{"formula": "a-InGaZnO₄ at a low density of 5.53 g/cm³", "case": "O atom (neighbours Ga at 1.88 Å (which has 4 O), In at 2.12 Å (5 O), In at 2.18 Å (5 O); 2.89 Å from the defect) at an O vacancy (charge +2; the missing O was bonded to 3 In; nearest metals In at 2.3 Å, In at 2.4 Å, In at 3.0 Å, Ga at 3.5 Å and In at 3.6 Å)", "xc": "r²SCAN ΔSCF", "remark": "not checked against measurements; a learned potential made the glass; includes a lasting rearrangement of the glass; without the cell's charged background, about 0.2 eV higher per unit of positive charge", "core-level O 1s binding-energy shift (relative to its element's mean in the defect-free film) [eV]": -0.16}
{"formula": "α-cristobalite SiO2(101) with 4.9 single silanols per nm²", "case": "O atom (in C6H19N3OTa; bonded to H and Ta; accepting 2 H bonds from O, donating an H bond to O) of the adsorbed product of the step O-Ta(NMe2)4* + H2O → O-Ta(NMe2)3(OH)* + HNMe2 (earlier: Ta(NMe2)5 binds at O-H and loses NMe2 as HNMe2), coverage 0.61 per nm²", "xc": "HSE06 ΔSCF on r²SCAN+rVV10 geometries", "remark": "not checked against measurements; the product may have lower forms", "core-level O 1s binding-energy shift (relative to O bonded to 2 H in gaseous H2O) [eV]": -3.08}